IrRu (P$\bar{6}$m2, No. 187) | HSE06 (remark: doubtful: it includes the strain energy of another functional's geometry) | ΔH$_{f}$ 0.0 eV/atom
Mo$_{2}$V (P$\bar{3}$m1, No. 164) | r2SCAN | e-ph resistivity at 300 K (I ∥ ab) 5.871 μΩ·cm | phonon-limited resistivity along the c axis at 300 K 4.486 μΩ·cm | EPC constant λ 0.249 | electron mean free path (EMFP) at 300 K 15.43 nm
Br$_{6}$KPb$_{2}$Tl (R3, No. 146) | PET-MAD-S 1.6 (machine-learned potential) | ΔH$_{f}$ -1.4 eV/atom
MnIrPtAu (Pmmm) | HSE06 | ΔH$_{f}$ -0.2 eV/atom